- cubic TiCu2Al (space group Fm-3m), Ag_Al, 1 in every 8 substituted: r2SCAN density of states within about 0.4 eV of the Fermi level 0.369 states/eV per atom
- SrMg6In2 (space group P4/mmm): AM05 density of states within about 0.4 eV of the Fermi level 0.427 states/eV per atom
- tetragonal Hf4NiAl (space group I422), Ge_Al, 1 in every 4 substituted: SG4 density of states within about 0.4 eV of the Fermi level 1.088 states/eV per atom
- monoclinic LaNiAl (space group P21/c), Ga_Al, 1 in every 8 substituted: vdW-DF-C09 density of states within about 0.4 eV of the Fermi level 0.609 states/eV per atom
- orthorhombic NbVMo6 (space group Amm2), Hf_Nb, 1 in every 4 substituted: HSE06 density of states within about 0.4 eV of the Fermi level 0.416 states/eV per atom
- L10 VIr, Co_Ir, 1 in every 16 substituted: r2SCAN density of states within about 0.4 eV of the Fermi level 1.008 states/eV per atom
- Ag14GaSn (space group Amm2): r2SCAN+SOC density of states within about 0.4 eV of the Fermi level 0.272 states/eV per atom
- Fe7GaAl4 (space group P-3m1): HSE06 density of states within about 0.4 eV of the Fermi level 0.309 states/eV per atom, spin polarisation near the Fermi level -40.49 %, largest spin moment on one atom 2.879 μB